Simulation summary

Calculations on a single W adatom at an A step (with a square microfacet) of Zn(0001) with r2SCAN+rVV10 (remark: this method missed its lab check on metal adatoms; probably depends on the cell's size; one such structure, met by chance) yield an adsorption energy from the free atom, once it has entered or rearranged the surface of -5.867 eV.
With r2SCAN on r2SCAN+rVV10 geometries, we obtain for free-standing wz-GaN(0001) (bulk space group P6_3mc, thickness of 6 cation layers) (2×2 cell, with 1 × (Cl⁻ added on the positive face and H⁺ added on the negative face) per 35 Å² cell) (remark: not checked against measurements; unsure, as the film's gap is nearly or fully closed in r2SCAN+rVV10; without spin, though a triplet is lower in r2SCAN+rVV10; includes the effect of the field from its faces' net charge; it may have no barrier to the lower form; only metastable) an excess energy per surface area (mean of both faces, relative to the crystal and free HCl at 0 K) of 1.985 J/m², an energy relative to the bulk wurtzite (P63mc) phase and free HCl at 0 K of 362.8 meV per cation and an energy change from the bare film (per pair of charges put on the faces, taking up HCl, negative if favorable) of -5.750 eV.
Calculations on one impact of a neutral 15 eV Ar atom on MgO(100) surface without adsorbates (incident along the normal, aimed at a point 0.1 Å from the middle of the widest gap between the top atoms, on a line that passes 1.40 Å from O at the top and 1.45 Å from Mg at the top, slab at 0 K, depths below the host's highest atom, negative above it) with r2SCAN molecular dynamics (remark: the total energy wasn't well conserved; one trajectory, not a mean) yield a kinetic energy of the slab (at 74 fs) of 2.75 eV, a kinetic energy of the slab (at 107 fs) of 6.08 eV, a kinetic energy of the slab (at 125 fs) of 6.86 eV, a kinetic energy of the slab (at 138.7 fs) of 4.09 eV, a kinetic energy of the slab (at 151.8 fs) of 4.18 eV and a kinetic energy of the slab (at 164.9 fs) of 4.50 eV.
Calculations on an N atom (bonded to 2 C and Si, and to Ti of the surface) of intact adsorbed SiMe2(NMe2)2 on hydroxylated anatase TiO2(001), with 4.7 terminal OH per nm² (coverage 0.78 per nm²) with HSE06 ΔSCF on r2SCAN+rVV10 geometries (remark: its lab check passed, but had no case like this; the real surface's full reconstruction is left out; at best metastable, as a reacted form is lower) yield a core-level N 1s binding energy (from the vacuum level of the adsorbate-free surface, calibrated to one measured line) of 404.14 eV.
Calculations on an O atom (bonded to 3 Ga; 3.39 Å from the defect) at interstitial H (charge -1; as H on metal; nearest metals Ga at 1.6 Å, Ga at 1.8 Å, Ga at 2.8 Å, Ga at 2.9 Å and Ga at 3.0 Å) in amorphous Ga<sub>2</sub>O<sub>3</sub> (a-Ga<sub>2</sub>O<sub>3</sub>) with DFT (r2SCAN) (remark: not checked against measurements; a learned potential made the glass; usually not the lowest form at this charge; without the cell's charged background, about 0.2 eV higher per unit of positive charge; with the core hole its sign may differ) yield an initial-state O 1s binding-energy shift (relative to its element's mean in the defect-free film) of 0.70 eV and an initial-state O 1s binding-energy shift (relative to the same atom without the defect) of 0.20 eV.
With HSE06+rVV10 on r2SCAN+rVV10 geometries, we obtain for Cd adatom on a free-standing 1T-PtS<sub>2</sub> monolayer containing a single top-layer S vacancy (where it lands from above, in a periodic sheet of 47 atoms) a highest filled level relative to the vacuum (on the atom's side) of -5.83 eV and a lowest empty level relative to the vacuum (on the atom's side) of -4.56 eV.
Calculations on perovskite SrZrO<sub>3</sub> with 1 W substituting for Zr and 1 Sr vacancy per 8 formula units (lowest arrangement found, stress-free, space group P1) with DD-PBE0 on r2SCAN+rVV10 geometries (remark: not checked against measurements) yield a calculated band gap of 4.3 eV.
With DFT (PBEsol), we obtain for Ti-on-Mo substitution at the tetragonal-MoSi<sub>2</sub>(110)/3C-SiC(111) coincidence interface, Si-terminated on the SiC side (one solute atom per 0.71 nm², matched at 4:9 surface cells, rotated by 0.1°, SiC strained by -2% and -2.3%) (remark: the same calculation in r2SCAN missed its lab check; an idealized interface, with no sites tried inside the SiC) a Rice-Wang change in the work of separation per solute atom (negative if embrittling) (solute on the MoSi2 fracture surface) of 0.04 eV.
With PBEsol on r2SCAN+rVV10 geometries, we obtain for Ba-site-substituted BaTiO<sub>3</sub> in the perovskite structure (6 Pb per 8 f.u.) (one quasi-random cell, stress-free, space group P4mm, pseudocubic axes a ≤ b ≤ c) (remark: this method missed its lab check) an optical permittivity along a of 7.05, an optical permittivity along b of 7.05 and an optical permittivity along c of 6.42.
Calculations on an ordered alloy with Te on 1 of 16 Si sites in Si in Fd-3m (neutral Si15Te cell of symmetry R3m, in shear on (111) along [11-2], other stresses relaxed) with DFT (r2SCAN) (remark: the cell distorts with no load, and only one orientation of that was followed; a metastable form, as the cell has a lower one with no load) yield a true shear stress (at 1.4% shear strain) of 0.55 GPa, a true shear stress (at 3.5% shear strain) of 1.30 GPa, a true shear stress (at 7% shear strain) of 2.41 GPa, a true shear stress (at 8.8% shear strain) of 2.88 GPa, a true shear stress (at 9.6% shear strain) of 3.09 GPa and a true shear stress (at 10.1% shear strain) of 3.11 GPa.
With ωB97M-V/SMD//B3LYP-D4 with 12 explicit outer waters and a learned potential's vibrations, we obtain for the aqueous conversion of [Hf(C7H3NO4)(OH)2(H2O)2] (pentagonal bipyramidal, singlet, ligand bound by 2 carboxyl O and 1 ring N) to [Hf(C7H3NO4)(OH)2(H2O)3] (dodecahedral, singlet, ligand bound by 2 carboxyl O and 1 ring N) (balanced by liquid water; ligand, in any protonation state: dipicolinate) (remark: not checked against measurements; unsure by about 10 kJ/mol) a standard Gibbs energy change at 25 °C of 25.0 kJ/mol.
Calculations on an O atom (bonded to 4 In at 2.10 to 2.33 Å) (the higher in coupling of 2 such) in amorphous In<sub>2</sub>O<sub>3</sub> (a-In<sub>2</sub>O<sub>3</sub>) (defect-free, quenched sample 5) with HSE06 on r2SCAN geometries (remark: such values missed their lab check; a learned potential made the glass) yield a quadrupole coupling C_Q of ¹⁷O of 2.03 MHz.
Calculations on the reaction IrCp(CO)2* → Ir(CO)2* + (Cp)* on Ir(211) precovered with 1.6 (Cp) per nm² (1.82 nm² cell) with harmonic transition-state theory on optB88-vdW//rev-vdW-DF2 (remark: the same calculation in rev-vdW-DF2 missed its lab check on clean surfaces' barriers; no saddle, and the path may rise further; may be too fast, as any rise to the separated fragments isn't counted) yield a log10 of the forward rate constant in s⁻¹ (200 °C) of 10.7, a log10 of the forward rate constant in s⁻¹ (300 °C) of 11.1, a log10 of the forward rate constant in s⁻¹ (400 °C) of 11.3 and a log10 of the reaction probability per collision from the gas (300 °C, if the layer doesn't block it) of 0.0.
With DD-RSH-CAM, we obtain for a Pd<sub>Mg</sub> center in Mg<sub>3</sub>CdTe<sub>4</sub> in P-43m, no. 215 (an ordered alloy) an emission width at 300 K (electron capture at charge 0) of 0.28 eV.
Calculations on a near-interface oxygen interstitial in a-HfO<sub>2</sub>/ML-MoS<sub>2</sub> (5.5 Å into the amorphous HfO2 from interface 1, bonded to 1 Hf + 1 O at charge +1, bonded to 3 Hf at charge -2) with HSE06+D3(BJ) (remark: one site in one model; one charge is only metastable; the glass itself may hold the carrier; this method missed its lab check) yield a transition level above valence band of monolayer MoS2 (+1/0) of -0.05 eV, a transition level below conduction band of monolayer MoS2 (+1/0) of 2.17 eV, a transition level above valence band of amorphous HfO2 (+1/0) of 0.81 eV and a transition level below conduction band of amorphous HfO2 (+1/0) of 4.74 eV.
With r2SCAN with HSE06 band edges, we obtain for Sr on Al's site in InAlP2 in P-4m2 (remark: this method missed its lab check on levels) a zero phonon line (electron capture at charge 0) of 1.75 eV, a relaxation energy (electron capture at charge 0) of 0.29 eV, a mean phonon energy (electron capture at charge 0) of 21 meV, a lower bound on the Huang Rhys factor (electron capture at charge 0) of 13.9, a classical barrier to nonradiative capture (electron capture at charge 0) of 1.86 eV and an emission width at 300 K (electron capture at charge 0) of 0.29 eV.